1. ordered CsLaS0.5Se1.5 (#156): WC effective mass of electrons 0.57 mₑ
2. Ti2TaMo2 (#166): MS0 electronic density of states near the Fermi level (within about 0.2 eV) 1.096 states/eV per atom
3. ordered Hf0.5Ti0.5Te2 (#10), external pressure of 6 GPa: DFT-LDA electronic density of states near the Fermi level (within about 0.2 eV) 0.386 states/eV per atom
4. VPt (Pm-3m): HSE electronic density of states near the Fermi level (within about 0.2 eV) 0.772 states/eV per atom, highest spin moment of any atom 2.328 Bohr magnetons
5. ordered In0.8Ga0.2Sb (#82): PET-OMat-S (machine-learned potential) G_VRH 18.59 GPa, Young's modulus (Voigt–Reuss–Hill average) 47.91 GPa, elastic tensor component C11 58.01 GPa, elastic tensor component C12 25.03 GPa, elastic tensor component C13 30.01 GPa, elastic tensor component C33 53.82 GPa
6. ScPdAs (#216): PET-OMat-S (machine-learned potential) formation energy -1.02 eV per atom
7. PbB2SeS3 (C2): HSE calculated band-gap energy 2.90 eV
8. La2Ni2Ga (#71): SevenNet-l3i5 (machine-learned potential) lowest zone-center optical phonon frequency (negative if imaginary) 71.80 cm-1
9. Ga2SiSe (#122): GGA-PBEsol lowest zone-center optical phonon frequency (negative if imaginary) 67.11 cm-1
10. Cd3SnTe4 (I-42m): GGA-PBEsol mean atomic volume 36.8 Å3/atom
11. Tl3H2Br (#71), external pressure of 1.5 GPa: MN15-L calculated band-gap energy 0.00 eV
12. LaPd2Si (#166): MS2 electronic density of states near the Fermi level (within about 0.2 eV) 0.509 states/eV per atom, average electron speed at the Fermi level 5.806 10⁵ m/s
13. NbTi3 (#139): DFT-LDA mean atomic volume 16.2 Å3/atom
14. Y6AlGaSe4 (C2/m): rMS-RPBEl calculated band-gap energy 0.00 eV
15. CaF2 (#58): DFT-LDA total energy relative to the CaF₂-type structure 105.3 meV/atom
16. BaCuSb (P-6m2): rSCAN formation energy -0.81 eV per atom